{"compound": "ordered Sc0.75In0.25N", "space_group": "I4/mmm", "system": "point defect Sc(In)^×, 32-atom cell, from the pure elements", "method": "SCAN", "remark": "doubtful: it includes the strain energy of another functional's geometry", "defect formation enthalpy ΔH_f [eV]": -4.91}
{"compound": "AlSi2TaO8", "space_group": "I-4m2", "system": "point defect V(Si)^× (site 2 of 2), 24-atom cell, from the pure elements", "method": "DFT-LDA", "remark": "doubtful", "defect formation enthalpy ΔH_f [eV]": 11.89}
{"compound": "HgCsF3", "space_group": "P4/mmm", "system": "point defect V(Cs)^×, under -1.2% of biaxial strain in the (001) plane, 30-atom cell, from the pure elements", "method": "DFT (PBE)", "remark": "doubtful: it includes the strain energy of another functional's geometry", "defect formation enthalpy ΔH_f [eV]": 4.65}
{"compound": "NaLiTa2O6", "space_group": "R3", "system": "neutral Li vacancy, 40-atom cell, from the pure elements", "method": "DFT (PBEsol)", "defect formation enthalpy ΔH_f [eV]": 4.88}
{"compound": "Cs2Te3", "space_group": "Cc", "system": "point defect V(Te)^× (5-fold site), 30-atom cell, Cs-rich", "method": "PET-OMat-S (machine-learned potential)", "defect formation enthalpy ΔH_f [eV]": -0.02}
{"compound": "SnSi4C5", "space_group": "P3m1", "system": "neutral C vacancy (site 4 of 5), 30-atom cell, from the pure elements", "method": "PBE+D3", "remark": "doubtful: it includes the strain energy of another functional's geometry", "defect formation enthalpy ΔH_f [eV]": 4.53}
{"compound": "zinc-blende AlP", "system": "point defect Al(i)^×, 32-atom cell, Al-rich", "method": "SCAN", "remark": "doubtful: it includes the strain energy of another functional's geometry", "defect formation enthalpy ΔH_f [eV]": 4.44}
{"compound": "ordered ZrGe0.5Si0.5O4", "space_group": "P-4m2", "system": "point defect V(O)^× (next to 1 Ge and 1 Zr), 24-atom cell, from the pure elements", "method": "DFT (PBE)", "defect formation enthalpy ΔH_f [eV]": 3.86}
{"compound": "vacancy-ordered double perovskite Rb2TeCl6", "system": "point defect Cl(i)^×, 36-atom cell, from the pure elements", "method": "PET-OMat-S (machine-learned potential)", "defect formation enthalpy ΔH_f [eV]": 0.72}
{"compound": "WSTe", "space_group": "P-6m2", "system": "neutral Te vacancy, 24-atom cell, from the pure elements", "method": "r2SCAN meta-GGA", "remark": "doubtful: it includes the strain energy of another functional's geometry", "defect formation enthalpy ΔH_f [eV]": 1.29}
{"compound": "Cu4KSe3", "space_group": "P4/mmm", "system": "point defect V(Cu)^×, 32-atom cell, from the pure elements", "method": "DFT (PBEsol)", "defect formation enthalpy ΔH_f [eV]": 0.25}
{"compound": "Ru3Ta", "space_group": "Pm-3m", "system": "point defect Ru(Ta)^×, 32-atom cell, Ru-rich", "method": "PET-OMAD-S (machine-learned potential)", "defect formation enthalpy ΔH_f [eV]": 0.68}
{"compound": "Ga2InSc3N6", "space_group": "Cm", "system": "point defect V(Sc)^× (site 2 of 3), 24-atom cell, from the pure elements", "method": "DFT (PBEsol)", "remark": "doubtful", "defect formation enthalpy ΔH_f [eV]": 8.74}
{"compound": "WNbCsO6", "space_group": "Imma", "system": "point defect V(O)^× (next to 2 Nb), 36-atom cell, from the pure elements", "method": "vdW-DF-cx", "remark": "doubtful: it includes the strain energy of another functional's geometry", "defect formation enthalpy ΔH_f [eV]": 5.87}
{"compound": "TaZrC2", "space_group": "R-3m", "system": "point defect V(Zr)^×, 28-atom cell, from the pure elements", "method": "DFT (PBEsol)", "defect formation enthalpy ΔH_f [eV]": 6.57}
{"compound": "ordered BiSbS1.5Te1.5", "space_group": "Cm", "system": "point defect Te(S)^× (site 3 of 3), 30-atom cell, from the pure elements", "method": "r²SCAN+D3(BJ)", "defect formation enthalpy ΔH_f [eV]": 0.34}